Simulation summary

Within RPBE//rev-vdW-DF2, the H-transfer step from adsorbed CHCHC to the Rh(211) surface, CHCHC* → CCHC* + H* is found to have an E_TS − E_IS, with the adsorbed reactant as initial state of 1.13 eV.

Within rev-vdW-DF2, the reaction Ru(C2H5)Cp(CO)2* → Ru(C2H4)Cp(CO)2* + H* on Ru(0001) precovered with 3.8 NH per nm² (in-plane cell area 1.59 nm²) (remark: this method missed its lab check on clean surfaces' barriers) is found to have an E_TS − E_IS, with the adsorbed reactant as initial state of 0.92 eV, an apparent activation energy relative to the gas-phase reactant of -1.42 eV and a transition-state destabilization relative to the clean surface, both energies referenced to the gas (positive = less stable) of 0.69 eV.

the dissociation of adsorbed MoO2Br2 into adsorbed MoOBr2 and O on Zn-precovered Mo(110) (14.3 Zn atoms per nm²) (in-plane cell area 1.12 nm²) was studied in rev-vdW-DF2 (remark: this method missed its lab check on clean surfaces' barriers; DFT didn't follow the whole path), where its E_TS − E_IS, with the adsorbed reactant as initial state equals 1.18 eV, its apparent activation energy relative to the gas-phase reactant equals -0.14 eV and its transition-state destabilization relative to the clean surface, both energies referenced to the gas (positive = less stable) equals 4.94 eV.

Within RPBE//rev-vdW-DF2, the reaction tmm* → CH2CCH2* + CH2* on Cu(111) (tmm: trimethylenemethane) (remark: the saddle has no imaginary mode on a rigid slab) is found to have an E_TS − E_IS, with the adsorbed reactant as initial state of 2.14 eV.